AuTi3N2 in P6_3/mmc, hexagonal by r²SCAN => real permittivity ε′ at 633 nm -3.6, ε″(633 nm) 20